monoclinic (P21/c) ZrO2 with Ca on 3.12% of the cation sites and Mo on 3.12% of the cation sites, stress-free, one quasi-random Zr30CaMoO64 cell; HSE06 hybrid DFT (remark: not checked against measurements); mean electronic dielectric constant: 4.56
gaseous TaCl5(NCMe)⁺, doublet, cation of: (acetonitrile)pentachlorotantalum; ωB97X-D3(BJ); max. bond angle Cl-Ta-N: 174 deg
Si32C16O48H32 model of organosilicate glass (SiCOH) in which one bridge in four is CH2, one Ar atom, at the bottleneck in one glass model, encircled by 8 Si, 3 C and 5 O atoms, centred 1.76 Å from the closest atom of the undistorted host, tightest contact 2.32 Å from guest Ar to host H; transition-state theory on r2SCAN+rVV10 (remark: not checked against measurements; the glass is a bond-switching model; may hold only below about 10^5 Pa; uncertain by an order of magnitude or more; a real film may be far more permeable); base-10 logarithm of the gas permeability of that cell in mol/(m·s·Pa) at 25 °C in the dilute limit: -23.8
the gas-phase protolysis Ni(tmeda)Cl2 + N2H4 → Ni(NH2NH)(tmeda)Cl + HCl, tmeda: tetramethylethylenediamine; ωB97X-D3(BJ); d(Ni-Cl) for the reacting bond of reactant 1: 2.21 Å; BO_Mayer(Ni–Cl) of the reacting bond in reactant 1: 0.83; q_Hirshfeld(Ni) in the first reactant: 0.28 e; r(H-N) for the reacting bond of reactant 2: 1.02 Å; BO_Mayer(H–N) of the reacting bond in reactant 2: 0.99
amorphous HfO2 with 6.7 OH per nm², reaction O-H* + HfCp(NMe2)3 → O-Hf(C5H5)(NMe2)2* + HNMe2 (HfCp(NMe2)3 = (cyclopentadienyl)tris(dimethylamido)hafnium) at a full inhibitor layer of CF3COOH (bound by CF3COOH + OH* → C2O2F3* + H2O; 4.2 per nm²), 1.19 nm² cell, gas at 10 Pa; transition-state theory on ωB97M-V//r2SCAN+rVV10 (remark: not checked against measurements; a surface atom is drawn up, over an unknown barrier; an unconfirmed saddle; one patch of a glass that a learned potential made; with estimated vibrations); log10(net TOF / s⁻¹) at 150 °C, without competing reactions: -17.2; log10(net TOF / s⁻¹) at 250 °C, without competing reactions: -14.8; log10(net TOF / s⁻¹) at 350 °C, without competing reactions: -13.1
decomposition of adsorbed CH2OH to adsorbed CH2 and adsorbed OH on the Ru(10-11) surface; harmonic transition-state theory on r2SCAN+rVV10//rev-vdW-DF2 (remark: the same calculation in rev-vdW-DF2 missed its lab check on barriers); log10(k1/s⁻¹), forward step, T = 200 °C: 8.6; log10(k1/s⁻¹), forward step, T = 300 °C: 9.4; log10(k1/s⁻¹), forward step, T = 400 °C: 9.9; log₁₀(k_−1/s⁻¹), reverse step, per site with θ = 1 for each reacting adsorbate, T = 300 °C: -3.2
free-standing (111) slab of cubic (Fm-3m) ZrO2 with 8 cation layers, no adsorbates, symmetry imposed; one-shot HSE06 on r2SCAN+rVV10 orbitals and geometries (remark: this method missed its lab check; keeps its phase only while its symmetry is held; the k-mesh can miss a band edge); mean bulk-based ionization potential (IP) of the top and bottom surfaces: 7.87 eV
pseudomorphic Pb on bare ZrN(100); rev-vdW-DF2 (remark: the same calculation in r2SCAN+rVV10 missed its lab check on wetting; the program warned about an electronic state; a layer relaxed to another structure in this method); layer 3 addition energy per atom, relative to the equilibrium bulk metal: 0.07 eV
the gas-phase ion-pair formation e⁻ + Mn(CO)5 → Mn(CO)4⁻ + CO⁺ + e⁻; PBE0-D3(BJ)//ωB97X-D3(BJ) (remark: not checked against measurements); thermodynamic threshold energy at 0 K: 13.66 eV
amorphous In-Ga-Zn oxide (In:Ga:Zn = 1:2:1), O atom (neighbours Ga at 1.81 Å (which has 4 O), Zn at 1.95 Å (4 O), In at 2.28 Å (4 O); 3.19 Å from the defect) at an O vacancy (charge 0; the missing O was bonded to 1 In and 2 Ga; nearest metals Ga at 1.4 Å, In at 1.7 Å, Ga at 2.9 Å, Zn at 3.3 Å and Ga at 3.4 Å); r2SCAN with a full core hole (remark: such values missed their lab check; a learned potential made the glass); O K-edge XANES onset shift (same atom, with defect minus without): -0.46 eV; O K-edge XAS centroid shift vs. the same atom in the defect-free structure: 0.04 eV
one added water molecule (whole or as two hydroxyls) in amorphous In-Ga-Zn oxide (In:Ga:Zn = 1:3:6), at a site beside a void where it rests at charge 0 as two hydroxyls, with O bonded to Zn at 2.02 Å, Zn at 2.12 Å, In at 2.28 Å, and O bonded to Zn at 1.97 Å, Ga at 1.99 Å, Fermi level at the conduction band minimum, against water vapour; HSE06 hybrid DFT (remark: a learned potential made the glass; not checked against measurements, and a related check on crystals missed; without dispersion; one site in one model); formation energy of the defect in the 0 charge state: -0.93 eV
SiHF3 on the (110) surface of tungsten; rev-vdW-DF2 (remark: some starts fell apart, so it may be short-lived); change in zero-point energy upon adsorption: 0.01 eV; Bader net charge Q_ads: -0.08 e; change in work function due to adsorption of one adsorbate per 1.14 nm²: -0.05 eV; highest harmonic vibrational frequency of the adsorbate: 2288 cm^-1